Calculated properties

MnCoAs<sub>2</sub> (Pnnm) | DFT-r2SCAN | occupation n_3d per Mn atom: 5.6 | normalized first moment of the occupied Mn 3d projected density of states about E<sub>F</sub>: -3.33 eV | occupation n_3d per Co atom: 7.9 | normalized first moment of the occupied Co 3d projected density of states about E<sub>F</sub>: -2.03 eV | occupation n_4s per As atom: 1.7 | normalized first moment of the occupied As 4s projected density of states about E<sub>F</sub>: -11.55 eV
Hf<sub>4</sub>AuC<sub>2</sub>Bi (P-6m2) | DFT-r2SCAN | CIE 1976 lightness: 78 | CIELAB a* (+ red, − green): -3 | color parameter b*: 14 | C*: 14
ZnSiP (C2/m) | DFT-r2SCAN | nearest-neighbour Si–P distance: 2.28 Å | nearest-neighbour Zn–P distance: 2.33 Å
Cr<sub>5</sub>Mn (Cmmm) | DFT-r2SCAN (remark: metallic, and in good metals electrons carry most of the heat) | B/G ratio: 0.75 | longitudinal speed of sound: 5.51 km/s | shear sound velocity: 3.82 km/s | Debye velocity: 4.15 km/s | Debye temperature T<sub>D</sub>: 522 K | minimal lattice thermal conductivity (k<sub>min</sub>): 1.3 W/m·K
Y<sub>3</sub>Ru<sub>2</sub>Ga<sub>4</sub> (C2/m) | DFT-r2SCAN | interband ε<sub>2</sub> at 3 eV: 11 | interband ε<sub>2</sub> at 5 eV: 7.4
Sn(PO4)F (Pnma) | DFT-r2SCAN | elastic modulus c<sub>11</sub>: 178 GPa | elastic modulus c<sub>12</sub>: 27.8 GPa | elastic modulus c<sub>13</sub>: 22.9 GPa | elastic modulus c<sub>22</sub>: 346 GPa | elastic modulus c<sub>23</sub>: 31.9 GPa | elastic modulus c<sub>33</sub>: 56.3 GPa
In<sub>3</sub>Te (Imma) | r2SCAN+rVV10 | elastic modulus c<sub>44</sub>: 6.4 GPa | elastic modulus c<sub>55</sub>: 10.7 GPa | elastic modulus c<sub>66</sub>: 2.8 GPa
PdUS4 (P2/m) | r2SCAN+rVV10 | calculated band-gap energy: 0.00 eV